Simulation summary

[r2SCAN+rVV10] trigonal Bi3 Te1 [P-3m1, trigonal]: magnetization M = 0.00 μ_B/atom
[r2SCAN+rVV10] rhombohedral InSI (indium sulfide iodide) [R3m, rhombohedral]: magnetization M = 0.00 μ_B/atom
[r2SCAN+rVV10] monoclinic K1 P1 S2 [Cc, monoclinic]: magnetization M = 0.00 μ_B/atom
[r2SCAN+rVV10] monoclinic As1 Cu1 Se1 Te1 [C2/m, monoclinic]: magnetization M = 0.00 μ_B/atom
[vdW-DF-cx] 1T-tantalum diselenide [P-3m1, trigonal]: magnetization M = 0.00 μ_B/atom
[r2SCAN meta-GGA] Sr2SnO4 [P42/ncm]: magnetization M = 0.00 μ_B/atom
[r2SCAN+rVV10] tetragonal Br4 Cd1 Zn1 [I41cd, tetragonal]: magnetization M = 0.00 μ_B/atom
[HSE06 hybrid DFT] rhombohedral Bi1 Li1 Te2 [R-3m, rhombohedral]: magnetization M = 0.00 μ_B/atom
[HSE06 hybrid DFT] tetragonal Ga2 In1 P4 Tl1 [I-4, tetragonal]: magnetization M = 0.00 μ_B/atom
[HSE06 hybrid DFT] CaHfO3 [R3c]: magnetization M = 0.00 μ_B/atom
[r2SCAN meta-GGA] trigonal B1 Cu1 Nb2 Se2 [P3m1, trigonal]: magnetization M = 0.00 μ_B/atom
[r2SCAN+rVV10] cubic Pd6 S8 Te1 [Fm-3m, cubic]: magnetization M = 0.00 μ_B/atom
[r2SCAN0] orthorhombic Y2W3O12 (yttrium tungstate) [Pbcn, orthorhombic]: magnetization M = 0.00 μ_B/atom
[r2SCAN meta-GGA] Pb3Ti4SnW4O24 [P1]: magnetization M = 0.00 μ_B/atom
[r2SCAN+D4] hexagonal Pt2 Sb1 Te2 [P63/mmc, hexagonal]: magnetization M = 0.00 μ_B/atom
[r2SCAN+D4] Bi2HgSe2S2 [R-3m]: magnetization M = 0.00 μ_B/atom
[r2SCAN+rVV10] rhombohedral Cd3 In1 [R-3m, rhombohedral]: magnetization M = 0.00 μ_B/atom
[r2SCAN+U] triclinic Ag2TiO3 (silver titanate) [P-1, triclinic]: magnetization M = 0.00 μ_B/atom
[r2SCAN meta-GGA] trigonal Al3 Li3 Zn5 [P3m1, trigonal]: magnetization M = 0.00 μ_B/atom
[r2SCAN+U] Au3Cr7O12 [P63/mcm] (remark: the magnetic order is undecided): magnetization M = 0.00 μ_B/atom
[r2SCAN+U] monoclinic Cr1 Li4 O6 V1 [C2, monoclinic]: magnetization M = 0.00 μ_B/atom
[r2SCAN meta-GGA] monoclinic K1 P2 S6 Sb1 [P21, monoclinic]: magnetization M = 0.00 μ_B/atom
[r2SCAN meta-GGA] C40 CrSi2 [P6222]: magnetization M = 0.00 μ_B/atom
[r2SCAN meta-GGA] trigonal Ba2 Cu2 K1 Rb3 [P3m1, trigonal]: magnetization M = 0.00 μ_B/atom
[r2SCAN+rVV10] perovskite PrRhO3 (remark: 4f moments left out): magnetization M = 0.00 μ_B/atom
[HSE06 hybrid DFT] hexagonal Bi2 Nb3 S12 Ta3 [P-62m, hexagonal]: magnetization M = 0.00 μ_B/atom
[r2SCAN+rVV10] tetragonal Ag1 In1 Se4 Sn1 [I-4, tetragonal]: magnetization M = 0.00 μ_B/atom
[r2SCAN+rVV10] Sn3Ta2O6 [P63/mcm]: magnetization M = 0.00 μ_B/atom
[r2SCAN meta-GGA] orthorhombic B4 Ir1 Rh4 Sr2 [Fmmm, orthorhombic]: magnetization M = 0.00 μ_B/atom
[r2SCAN meta-GGA] Mo3C2 [Pnnm]: magnetization M = 0.00 μ_B/atom
[r2SCAN+rVV10] orthorhombic Cs4 I2 Te1 [Cmmm, orthorhombic]: magnetization M = 0.00 μ_B/atom
[r2SCAN meta-GGA] tetragonal Cs1 Cu1 Ni1 P2 [P4/nmm, tetragonal]: magnetization M = 0.00 μ_B/atom